- CoPt6Zn (P4/mmm, #123): r²SCAN plasma frequency 5.83 eV, rms Fermi velocity 4.97 ×10⁵ m/s, resistivity times mean free path 7.76 ×10⁻¹⁶ Ω m², lowest plasma frequency 5.36 eV, highest plasma frequency 6.05 eV, resistivity times mean free path along best axis 7.24 ×10⁻¹⁶ Ω m²
- SrCa2Ni9 (R-3m): r²SCAN mean Bader basin volume (Sr) 15.8 Å³, mean Bader basin volume (Ca) 12.5 Å³, mean Bader basin volume (Ni) 14.9 Å³
- Cu4Au4Zn3 (Immm): r²SCAN nearest neighbours (Cu–Cu) 2.52 Å, nearest neighbours (Cu–Zn) 2.56 Å, nearest neighbours (Au–Zn) 2.70 Å, nearest neighbours (Cu–Au) 2.70 Å
- CoNi2Cu (R-3m, #166): r²SCAN states at the Fermi level per eV per atom of its element (Co 3d) 0.99, states at the Fermi level per eV per atom of its element (Ni 3d) 0.85, states at the Fermi level per eV per atom of its element (Cu 3d) 0.13
- BaPd2PtIn4 (R-3m, #166): r²SCAN reflectance (450 nm) 37 %, reflectance (550 nm) 52 %, reflectance (633 nm) 66 %, reflectance (650 nm) 67 %
- Ba8RhPdAg2 (P2/m, #10): r²SCAN nearest neighbours (Ba–Rh) 3.04 Å, nearest neighbours (Ba–Pd) 3.16 Å, nearest neighbours (Ba–Ag) 3.34 Å
- SrAl2Te4 (Cccm, #66): r2SCAN+rVV10 formation energy -1.00 eV per atom
- C5H5NOS (Pna2_1, #33): r2SCAN+rVV10 electron density of states mass 8.1 m_e, effective density of conduction states at 300 K 5.8e+20 per cm³, distance to the next conduction band 0.00 eV, hole mass 7.4 m_e, hole density of states mass 6.0 m_e, effective density of valence states at 300 K 3.7e+20 per cm³
- C15H8BrCl2FO (Pc, #7): r2SCAN+rVV10 distance to the next valence band 0.00 eV
- C7H8N6O2S (P-1, #2): r2SCAN+rVV10 gap slope with pressure 45.3 meV/GPa, computed gap slope with log volume -0.63 eV, computed least direct gap slope with log volume -0.71 eV, hydrostatic bulk modulus 13.8 GPa
- CaYMn2O6 (Pmc21): r2SCAN+U elastic constant (C11) 272 GPa, elastic constant (C12) 151 GPa, elastic constant (C13) 148 GPa, elastic constant (C22) 286 GPa, elastic constant (C23) 126 GPa, elastic constant (C33) 265 GPa
- Ba2IrN (P4/mmm): r2SCAN+rVV10 field gradient Vzz (Ba) -26.6 ×10²¹ V/m², field gradient's asymmetry (Ba) 0.25, quadrupole coupling size (Ba) 152 MHz, highest NQR line (Ba) 76.8 MHz, field gradient Vzz (N) -3.97 ×10²¹ V/m², field gradient's asymmetry (N) 0.00